DFT results

formula	space group	system	theory	result
α-VBiPbO5	-	uniaxial [001] strain of -0.5%	r2SCAN meta-GGA	lowest q = 0 optical phonon frequency ν_opt (minus sign if imaginary) 45.65 1/cm; ε∞ (isotropic average) 4.840; polarization-averaged long-wavelength refractive index 2.200
ZnCa2AsSb	Cmc2_1	-	SevenNet-0 (machine-learned potential)	mean atomic volume 26.4 A^3/atom